[PBEsol] hexagonal yttrium selenide fluoride (YSeF) in P-6m2, #187: harmonic average of the effective mass of holes over crystal directions = 0.444 m0, VRH shear modulus G = 51.14 GPa, Hill-averaged Young's modulus = 131.2 GPa, C11 = 189.9 GPa, C12 = 99.37 GPa